Formula & Case & Theory & Remark & Result \\
\hline
atomic C adsorbed on Si-terminated ZrSi2(021) (axes c < a < b) & - & RPBE//rev-vdW-DF2 & the same calculation in rev-vdW-DF2 missed its lab check & formation energy (against CH4(g) and H2(g)) 1.67 eV \\
SiClN(C(CH₃)(NCH(CH₃)₂))(CH(CH₃)₂) surface species on (100)-oriented, Co/Si-terminated CoSi & - & RPBE//rev-vdW-DF2 & the same calculation in rev-vdW-DF2 missed its lab check & formation energy (against CH4(g), NH3(g), SiH4(g), HCl(g) and H2(g)) 7.54 eV \\
cyclo[C(CH2CH3)(O)CHCHCHCH] adsorbed on Ir(111) & - & r2SCAN+rVV10//rev-vdW-DF2 & the same calculation in rev-vdW-DF2 missed its lab check & formation energy (against CH4(g), H2O(g) and H2(g)) 6.10 eV \\
CHCC adsorbed on Si-terminated NbSi2(10-12) & - & optB88-vdW//rev-vdW-DF2 & the same calculation in rev-vdW-DF2 missed its lab check; the surface itself rearranges & formation energy (against CH4(g) and H2(g)) 3.51 eV \\
CH₂C(C)C(CHC)CHCHCC on Ru(101̄1) & - & RPBE//rev-vdW-DF2 & the same calculation in rev-vdW-DF2 missed its lab check & formation energy (against CH4(g) and H2(g)) 12.52 eV \\
CH3CHCH3 adsorbed on Si-terminated C54-TiSi2(111) & - & optB88-vdW//rev-vdW-DF2 & the same calculation in rev-vdW-DF2 missed its lab check & formation energy (against CH4(g) and H2(g)) 1.40 eV \\
O* on Rh(211) & - & RPBE//rev-vdW-DF2 & the same calculation in rev-vdW-DF2 missed its lab check & formation energy (against H2O(g) and H2(g)) 0.37 eV \\
SiI₂OH(ads) on Mo₃Si(110) with Si termination & - & r2SCAN+rVV10//rev-vdW-DF2 & the same calculation in rev-vdW-DF2 missed its lab check & formation energy (against H2O(g), SiH4(g), HI(g) and H2(g)) -4.26 eV \\
Ti(N(CH3)2)2(C2H5)Cl adsorbed on Al-terminated γ-TiAl(110) & - & optB88-vdW//rev-vdW-DF2 & the same calculation in rev-vdW-DF2 missed its lab check & formation energy (against Ti(s), CH4(g), NH3(g), HCl(g) and H2(g)) 0.27 eV \\
O vacancy near the interface of SiO₂ on the (0001) and (000-1) faces of 4H-SiC & 2.6 Å into the amorphous SiO2 from interface 1, the Si face, (0001), of 4H-SiC against SiO2, at a site bonded to 2 Si, Fermi level at the VBM of 4H-SiC, against O2 molecules & HSE06 & one site in one model; not converged with the cell's size; not checked against measurements & formation energy (charge +2) 4.10 eV \\
Cl interstitial in an amorphous In-Zn mixed oxide (In:Zn = 1:2 by moles of metal) & at a site where it rests at charge -1 as a chloride ion, with Cl bonded to Zn at 2.26 Å, Zn at 2.58 Å, Fermi level at the conduction band minimum, against ½Cl2 & r2SCAN & a learned potential made the glass; not checked against measurements; one site in one model; includes a lasting rearrangement of the glass & formation energy (charge -1) -0.77 eV \\
F interstitial in an amorphous In-Ga mixed oxide (In:Ga = 3:1 by moles of metal) & at a site where it rests at charge -1 as a fluoride ion, with F bonded to Ga at 2.02 Å, In at 2.40 Å, In at 2.43 Å, Fermi level at the conduction band minimum, against ½F2 & r2SCAN & a learned potential made the glass; not checked against measurements; one site in one model & formation energy (charge -1) -2.52 eV \\